r²SCAN predicts that the (100) facet of Ag₆La₅Sr (space group Cmmm, orthorhombic) (d_slab = 8.0 Å) has a nearest-neighbor distance averaged over all atoms of 3.184 Å, a vertical distance between the film's topmost and bottommost nuclei of 6.014 Å and a smallest interatomic separation of 3.088 Å.
r²SCAN predicts that the (001) facet of In₂RhMg (space group Cmcm, orthorhombic) (d_slab = 16.8 Å) has a nearest-neighbor distance averaged over all atoms of 2.725 Å, a vertical distance between the film's topmost and bottommost nuclei of 15.71 Å and a smallest interatomic separation of 2.630 Å.